Simulation summary

## diamond-cubic Ge in Fd-3m, Sn on Ge's site next to interstitial Li, at the measured lattice, charge +1
r2SCAN results
remark: such values missed their lab check; one k-point can split like atoms by about 0.3 eV
initial-state chemical shift of the germanium 2p binding energy for one atom 5.9 Å from the centre of the defect, referenced to the perfect lattice: 0.27 eV